Computed values

We ran HSE06 hybrid DFT on LiHg2GaSe4 (I-4, tetragonal) and found that its calculated E_g (direct) is 1.488 eV and its hole conductivity effective mass (directional harmonic mean) is 0.327 m_e.
When VRh8 (I4/mmm, tetragonal) (pressure: 3 GPa) is calculated with r2SCAN meta-GGA, the DOS near E_F (about ±0.2 eV) is 1.002 states/eV per atom.